First-principles data

According to HSE06 ΔSCF on r²SCAN geometries, an O atom (neighbours Zn at 1.93 Å (which has 4 O), Zn at 1.97 Å (4 O), Zn at 1.97 Å (4 O), In at 2.20 Å (5 O); 2.74 Å from the defect) at an O vacancy (charge 0; the missing O was bonded to 2 In and 2 Zn; nearest metals Zn at 1.7 Å, In at 2.1 Å, In at 2.1 Å, Zn at 2.7 Å and Zn at 3.3 Å) in amorphous In-Zn oxide (In:Zn = 1:2) (remark: not checked against measurements; a learned potential made the glass; it may ionize in a larger cell) has an O 1s XPS binding energy shift vs. the mean over O atoms in the defect-free film of 0.14 eV.